Simulation summary

Within r²SCAN, Fe₁₂Mn₃Ni [Pm-3m, #221] is found to have a density of states within about 0.4 eV of the Fermi energy of 0.721 states/eV per atom, a spin polarization near the Fermi level of -59.48 % and a maximum local spin moment of 3.493 μB. Within SevenNet-l3i5 (machine-learned potential), AlCuF₅ [Immm, #71] is found to have a volume per atom of 12 Å³/atom. CuRbSe [P6₃/mmc, #194] was studied in HSE12, where its calculated energy band gap equals 1.6 eV. Within r2SCAN+SOC, BaS₃Sn [Cmcm, #63] is found to have a calculated energy band gap of 0.4 eV. HfNiSi₄Ti₂ [Pm, #6] was studied in PBEsol, where its density of states within about 0.2 eV of the Fermi energy equals 0.546 states/eV per atom. Within r²SCAN, PdSb₂U [P4/nmm, #129] is found to have a density of states within about 0.4 eV of the Fermi energy of 1.151 states/eV per atom and a maximum local spin moment of 2.309 μB. Nb₁₀Sn₇ [P-31m, #162] was studied in TM, where its volume per atom equals 19 Å³/atom. Within PBEsol, IrSbTe [P2₁3, #198] ((111) plane strained biaxially by +2%) is found to have a volume per atom of 22 Å³/atom. MnZn₇ [R-3m, #166] was studied in SevenNet-0 (machine-learned potential), where its ΔHf equals 0.0 eV atom⁻¹. Within PBEsol, GeLaMn₂Si [I4mm, #107] ((001) plane strained biaxially by +1%) is found to have an E(ε) − E(0) of 1.839 meV/atom and an average in-plane stress (tensile positive) of 1.867 GPa. Within PBEsol, B₂O₄Zn [I4/m, #87] is found to have a θD^el of 561.0 K. Cu2HgSiS2TeSe [P1] (-3% biaxial strain in the (001) plane) was studied in r²SCAN, where its volume per atom equals 22 Å³/atom.